hexagonal ScRuSi was studied in r2SCAN meta-GGA, where its density ρ equals 6.28 g/cm³, its energy above the convex hull of competing phases equals -89 meV/atom, its atomisation energy per atom equals 5.97 eV/atom and its DOS(EF) equals 0.21 per eV per atom.
Within r2SCAN meta-GGA, Ni3Bi2S2 in C2/m is found to have a density ρ of 8.50 g/cm³, an energy above the convex hull of competing phases of 21 meV/atom, an atomisation energy per atom of 3.79 eV/atom and a DOS(EF) of 0.38 per eV per atom. In experiments on Ni3Bi2S2 (parkerite, Pmc21), the density is 8.4 g/cm³.
FeNi3Al2Si2 in P1, #1 was studied in r2SCAN meta-GGA, where its density ρ equals 6.20 g/cm³, its energy above the convex hull of competing phases equals 42 meV/atom, its atomisation energy per atom equals 4.88 eV/atom and its DOS(EF) equals 0.26 per eV per atom.
Within r²SCAN+rVV10, Ba3H4Cl in P-31m, #162 is found to have a density ρ of 4.02 g/cm³, an energy above the convex hull of competing phases of 26 meV/atom, an atomisation energy per atom of 3.24 eV/atom and a DOS(EF) of 0.27 per eV per atom.